First-principles data

With TASK, we obtain for Cd2BeS2Se (Imm2) a calculated minimum vertical band gap of 3.101 eV. Calculations on tetradymite-type Sb2SeTe2 (R-3m, no. 166) (-1.6% biaxial strain in the (0001) plane) with PET-OMat-S+D3(BJ) (machine-learned potential) yield a lowest optical phonon frequency at Γ (imaginary shown as negative) of 47.47 cm^-1. Calculations on CdMnTe2 (Pm, no. 6) with r2SCAN yield a V/N of 33.4 Å^3/atom. Calculations on Ce2RuAlO6 (P4/mmm, no. 123) with PBEsol yield a net spin moment of 0.12 Bohr magnetons per atom. With PBEsol, we obtain for Pb2TiSnO6 (P4mm, no. 99) a lowest optical phonon frequency at Γ (imaginary shown as negative) of -90.98 cm^-1, an average electronic part of the relative permittivity of 6.769, a zero-frequency electronic refractive index (directional average) of 2.602 and an optical birefringence (extraordinary minus ordinary) of -0.074. With PBE+D3(BJ), we obtain for WMoP2I2 (P-6m2, no. 187) (at 6 GPa) a V/N of 18.3 Å^3/atom. Experimentally, ZrN (Fm-3m) has a formation enthalpy of -87 kcal/mol (298 K). With MACE-MPA-0 (machine-learned potential), we obtain for zirconium nitride (P6_3/mmc, no. 194) a formation energy per atom of -1.41 eV/atom. Calculations on lithium nickel oxide (P4/mmm, no. 123) (+1.5% biaxial strain in the (110) plane) with PBE yield an average DOS within approximately ±0.2 eV of the Fermi level of 0.719 states/eV per atom, an average v_F of 3.407 10⁵ m/s, a spin polarisation in the vicinity of the Fermi level of -7.70 %, a largest atomic spin magnetic moment of 0.100 μB and a strain energy of 3.488 meV per atom. Calculations on ordered WSe1.75S0.25 (Cm, no. 8) with GFN1-xTB (tight binding) yield a calculated band gap E_g of 1.37 eV. With PBEsol, we obtain for GaZn (P-6m2) (remark: doubtful) an average DOS within approximately ±0.2 eV of the Fermi level of 0.410 states/eV per atom and an average v_F of 12.13 10⁵ m/s. With PBE+D3(BJ), we obtain for BeGeS3 (R3m) (-0.8% biaxial strain in the (0001) plane) a strain energy of 1.968 meV per atom and a direction-averaged in-plane stress σ_ip (positive for tension) of -2.034 GPa. With PBE, we obtain for LuRh3Ni3P4 (P-6m2, no. 187) a largest atomic spin magnetic moment of 0.000 μB. Calculations on Pb4SSeTe2 (C2/m, no. 12) (+1.5% uniaxial strain along [100]) with LDA yield a strain energy of 0.952 meV per atom and a σ_uniaxial (tensile > 0) of 0.719 GPa. Calculations on TiNi2Al (Fm-3m, no. 225) with LDA yield a lowest optical phonon frequency at Γ (imaginary shown as negative) of 119.1 cm^-1. With r2SCAN+SOC, we obtain for Hg2ZnTe3 (C2, no. 5) a hole effective mass (harmonic mean over directions) of 0.510 m0, a G_VRH of 13.15 GPa, an E_Hill of 32.59 GPa, a Poisson's ratio (Hill) of 0.239 and a longitudinal wave speed c_L in a polycrystal of 2.241 km s⁻¹. In experiments on NaSb (P21/c), the density is 4.03 g/cm³ (X-ray). With PBEsol, we obtain for NaSb (P6_3/mmc, no. 194) (started as wurtzite) a calculated density of 3.374 g/cm3, an average nearest-neighbor distance of 2.962 Å, a unit cell dimension a of 5.270 Å, a unit-cell edge length c of 5.925 Å and a minimum pair distance r_min around Na sites of 2.962 Å.